r2SCAN predicts that the barium scandium oxide Ba5ScO6 [C2/m, monoclinic] has a rigidity modulus of 42 GPa and a Young's modulus of 108 GPa.

HSE06 gives the strontium molybdenum oxide Sr7Mo4O19 [C2/m, monoclinic] a calculated min. direct gap of 3.59 eV, a mass density of 5.48 g/cm³ and a formation energy ΔEcp relative to the most competing phases of 31 meV atom⁻¹.

r²SCAN+rVV10 predicts that Bi3SbSe6 [P21/m, monoclinic] has a magnetic moment of 0.00 μB per atom.

r2SCAN gives the magnesium platinum gallium germanide Mg4Pt2GaGe [P-4m2, tetragonal] a mean atomic volume of 16.3 Å^3/atom.